Within GGA-PBEsol, AlY3N4 (space group Cmmm, orthorhombic) (Immm configuration, 42% heteroatomic pairs) is found to have a volume of 13.0 Å³ per atom.